First-principles data

DFT (PBEsol) predicts that GaHKSb (R3m) has a highest Γ-point phonon frequency of the simulation cell of 1527 cm⁻¹. SevenNet-0 (machine-learned potential) predicts that Ba<sub>3</sub>O<sub>2</sub>S<sub>4</sub>Sr<sub>3</sub> (Cm) has a highest Γ-point phonon frequency of the simulation cell of 300.5 cm⁻¹ and an excess enthalpy over a mechanical mixture of P-3m1 Ba<sub>3</sub>OS<sub>2</sub> and P-3m1 Sr<sub>3</sub>OS<sub>2</sub> of 17.18 meV/atom. DFT (PBEsol) gives SSeSn<sub>2</sub> (C2/m) a highest Γ-point phonon frequency of the simulation cell of 194.2 cm⁻¹. DFT (r2SCAN) gives CoGeTa (F-43m) a highest Γ-point phonon frequency of the simulation cell of 322.4 cm⁻¹. DFT (LDA) predicts that Ge<sub>2</sub>SiSn (Pmn2<sub>1</sub>) has a highest Γ-point phonon frequency of the simulation cell of 389.6 cm⁻¹ and an excess enthalpy over a mechanical mixture of Pmna SnGe and Pmna SiGe of 36.54 meV/atom. PET-OMat-S+D3(BJ) (machine-learned potential) gives La<sub>2</sub>O<sub>3</sub> (C2/m) a highest Γ-point phonon frequency of the simulation cell of 526.8 cm⁻¹. DFT (PBEsol) predicts that As<sub>4</sub>HfIr<sub>4</sub>Zr<sub>3</sub> (P-43m) has a highest Γ-point phonon frequency of the simulation cell of 249.3 cm⁻¹ and an excess enthalpy over a mechanical mixture of F-43m ZrIrAs and F-43m HfIrAs of -0.374 meV/atom. DFT (r2SCAN) predicts that As<sub>2</sub>Ga<sub>3</sub>InP<sub>2</sub> (Amm2) has a highest Γ-point phonon frequency of the simulation cell of 345.9 cm⁻¹. DFT (r2SCAN) predicts that AlN<sub>3</sub>Y<sub>2</sub> (Immm) has a highest Γ-point phonon frequency of the simulation cell of 641.2 cm⁻¹. hybrid DFT (HSE06) gives CaO<sub>5</sub>SnTi (C2/c) a highest Γ-point phonon frequency of the simulation cell of 850.5 cm⁻¹. DFT (PBEsol) predicts that NaSe<sub>3</sub>Tl (Cm) has a highest Γ-point phonon frequency of the simulation cell of 219.3 cm⁻¹. MACE-MPA-0 (machine-learned potential) gives PZr<sub>2</sub> (P4/nmm) a highest Γ-point phonon frequency of the simulation cell of 320.2 cm⁻¹.